Calculated properties

Formula & Symmetry & System & Method & Calculated electronic band gap [eV] & lab value \\
\hline
chalcopyrite InLiTe$_2$ & - & - & HISS+SOC & 2.25 & band gap = 1.5 eV (tetragonal, direct) \\
Ni4Sn5Ge3 & P-43m & +2.4% uniaxial strain along [001], other dimensions held & PBEsol+DMFT & 0.00 & - \\